Calculated properties

With r²SCAN+D3(BJ), we obtain for the point defect As(S) (12-fold site) in PbCl2-type ThS2 in Pnma, No. 62 (1 in 16) (remark: doubtful) a theoretical widest DOS gap near the Fermi level EF of 0.843 eV.
With MS2, we obtain for the (100) Ga4AlP4As surface in Imm2, No. 44 (3.9 Å film) (remark: doubtful: it includes the strain energy of another functional's geometry) an E_surf of 0.69 J/m2.
With PBEsol, we obtain for the (11-20) InBP2 surface in R3m, No. 160 (7.3 Å film) an E_surf of 0.23 J/m2.
Calculations on the (10-10) HfZr2N3 surface in P-3m1, No. 164 (8.3 Å film) with PBEsol yield an E_surf of 2.84 J/m2.
Calculations on a nanosheet of BiSbS3 in R3m, No. 160 (2 layers) with LDA (remark: doubtful) yield an electron affinity of 5.60 eV.
Calculations on the (100) Mg3Zn2O5 surface in C2/m, No. 12 (8.6 Å film) with MACE-MPA-0 (machine-learned potential) yield an E_surf of 2.15 J/m2.
Calculations on MgNiF4 in Cmmm, No. 65 with PBEsol yield an electron band mass of 2.12 m₀.
With PBEsol, we obtain for Li2GaAlO4 in C2/m, No. 12 a closest atom–atom distance of 1.925 Å.
With rev-vdW-DF2, we obtain for a nanosheet of PbSb2Te4 in R-3m, No. 166 (1 layer) a theoretical lowest direct band-gap energy E_dir of 1.056 eV.
Calculations on the (010) surface of LiAuAsCl in Pmmn (11.9 Å film) with PBEsol yield an E_surf of 0.49 J/m2.
With r²SCAN+D3(BJ)-ATM, we obtain for the (11-20) Ga2BSbAs2 surface in P3m1, No. 156 (5.8 Å film) an electron affinity of 4.90 eV.
With HSEsol, we obtain for a nanosheet of 4H-SnS2 (4 layers) (remark: doubtful) an electron affinity of 5.25 eV. Experiment gives SnS2 (P-3m1) an electron affinity of 4.2 eV.
Calculations on the point defect Bi(Se) in WMoS3Se in P3m1, No. 156 (1 in 4) with PBE+D3(BJ) (remark: doubtful: the moment doesn't fit the electron count, so bands are partly filled on this k-mesh) yield a M_tot per cell of 0.613 μB and a maximum site-projected spin moment of 0.083 μB.
With PBE, we obtain for CoPtNi in Imm2, No. 44 a lattice constant a of 2.651 Å, a b lattice parameter of 3.638 Å, a c-axis lattice parameter of 7.864 Å, a density of 13.69 g cm⁻³, a mean nearest-neighbor separation of 2.571 Å and a closest atom–atom distance of 2.568 Å.
Calculations on the (11-20) In5PAs4 surface in R3m, No. 160 (6.4 Å film) with PBE yield a VBM depth below vacuum of 4.86 eV.
Calculations on NaLiTaNbS6 in R3 with LDA (remark: doubtful: it includes the strain energy of another functional's geometry) yield a ΔEf of -1.12 eV atom⁻¹.
With PBEsol+D3(BJ), we obtain for a neutral In vacancy (site 1 of 2) in InS in P-6m2 (32-atom cell, In-rich) (remark: doubtful: it includes the strain energy of another functional's geometry) an E_form of 2.95 eV.
With r2SCAN, we obtain for the (110) Heusler VMn2Al surface in Fm-3m, No. 225 (10.1 Å film) (remark: doubtful) an E_vac − EF of 4.48 eV.
Calculations on PtPdGeSi in Pmc21, No. 26 with PET-MAD-S 1.6 (machine-learned potential) yield a wavenumber of the lowest-lying optical phonon at the Brillouin zone centre (negative if imaginary) of 39.55 1/cm.
Calculations on the (010) Sn5Sb surface in Cm, No. 8 (12.1 Å film) with PBE (remark: doubtful) yield a N(E) within ~0.2 eV of EF of 0.424 states/eV per atom.
Calculations on the point defect V(Se)⁰ in Zn2SSe in P3m1, No. 156 (under -3% of biaxial strain in the (0001) plane, 36-atom cell, from the pure elements) with PBE yield an E_form of 2.41 eV.
With r2SCAN, we obtain for HfZr3O8 in Amm2, No. 38 an electron band mass of 0.87 m₀.
Calculations on In2Al2As3Sb in Amm2, No. 38 with MACE-MPA-0 (machine-learned potential) yield a bulk modulus B of 57 GPa.
With AM05, we obtain for the (11-20) ScZn2Te3H surface in P-6m2, No. 187 (3.9 Å film) a theoretical lowest direct band-gap energy E_dir of 0.814 eV.